DFT results

compound	system	theory	remark	E_V-referenced ε(+1/0) of bixbyite In2O3 [eV]
O vacancy with 2 N in place of 2 O beside it near the interface of amorphous Al2O3 on bixbyite In2O3(001)	0.0 Å past interface 1 into the bixbyite In2O3	HSE	one site in one model; a metastable level; the defect moves or rebonds away from this site; includes a wider rearrangement of the stack; this method missed its lab check	1.72